| Crystal | Case | Theory | Remark | Result |
|---|---|---|---|---|
| hydroxylated β-Ga2O3(010), with 5.8 terminal OH and 5.8 bridging OH per nm² | band of the bend of OH bonded to two Ga (the 2nd highest in wavenumber of 6 such; 4 modes per cell), 1.4 nm² cell | r2SCAN+rVV10 | such values missed their lab check in r2SCAN+rVV10; noisy force constants | harmonic vibrational frequency (intensity-weighted average) 1166 cm^-1; ν̃_harm with H replaced by ²H 867 cm^-1 |
| reaction Ru(C6H6)(tmm)(g) + 4 CH3CH2OH(g) → Ru(s) + 4 CH3CHO(g) + 5 C2H4(g) | tmm: trimethylenemethane | r2SCAN+rVV10//rev-vdW-DF2 | this method missed its lab check, putting depositions too far uphill | electronic contribution to the reaction energy 3.57 eV; free energy change of the reaction at 200 °C, 1 bar of each gas -0.39 eV; free energy change of the reaction at 300 °C, 1 bar of each gas -1.10 eV; free energy change of the reaction at 400 °C, 1 bar of each gas -1.80 eV |
| OH-covered a-SiO2 with 4.1 OH nm⁻² | reaction O-H* + (O)2SiHCl* → (O)3SiH* + HCl (later ligand exchange; following O-H* + SiHCl3 → O-SiHCl2* + HCl and then O-H* + O-SiHCl2* → (O)2SiHCl* + HCl; the grafted Si is bonded to two O of the surface), lateral cell area of 1.45 nm² | ωB97M-V//r2SCAN+rVV10 | not checked against measurements; one patch of a glass that a learned potential made | best-site reaction energy, products separated 1.10 eV |
| amorphous GaZnO_x (Ga/Zn = 1/1) | Ga atom (bonded to 4 O; 3.61 Å from the defect) at an O vacancy (charge 0; the missing O was bonded to 1 Ga and 3 Zn; nearest metals Ga at 1.6 Å, Zn at 1.8 Å, Zn at 2.5 Å, Zn at 2.7 Å and Ga at 3.6 Å) | r2SCAN | such values missed their lab check; a learned potential made the glass | ⁷¹Ga quadrupole coupling constant (C_Q) 25.9 MHz; electric field gradient asymmetry parameter 0.52 |